DFT-PBEsol gives a (110)-cut slab of ZrPbF6 (around 9 angstroms thick, outermost fluorine swapped out for hydrogen) an electron affinity of 3.1 eV.
DFT-PBEsol predicts that the (100) orthorhombic InAgSe2 surface (7.3 Å thick film) has an electron affinity of 4.6 eV.
PBEsol+D3(BJ) predicts that a 2D sheet of BiInS has an electron affinity of 3.5 eV.
r2SCAN+D3(BJ)-ATM gives a Cu_Zn center in a sheet of ZnSnS2 (1/8 substitution) (remark: doubtful) an electron affinity of 5.7 eV.
DFT (r2SCAN) predicts that the (001) surface of WTiO4 (P21) (5.1 Å film) has an electron affinity of 5.7 eV.
WC predicts that the (110) CdPb2SeTe2 surface (C2/m, no. 12) (12.5 Å thick film) has an electron affinity of 3.7 eV.
r2SCAN+rVV10 predicts that the (100) GaIn2P2Sb surface (I-4m2, no. 119) (8.4 Å thick film) has an electron affinity of 4.0 eV.
hybrid DFT (HSE06) predicts that the (110) SnPb3Se3Te surface (P4mm, no. 99) (15.7 Å thick film) has an electron affinity of 3.7 eV.
HSE06@PBE predicts that a 2D sheet of ZrS3 (P2_1/m, no. 11) (1 layer thick) has an electron affinity of 4.3 eV.
HISS predicts that the (001) tetragonal KBH4 surface (16.3 Å thick film) has an electron affinity of 0.6 eV.
r2SCAN+D3(BJ)-ATM gives the (100) Al2InAs3 surface (Pmn2_1, no. 31) (8.2 Å thick film) an electron affinity of 3.9 eV.
DFT (r2SCAN) predicts that the (001) VZnO3 surface (P-1, no. 2) (5.0 Å thick film) has an electron affinity of 4.4 eV.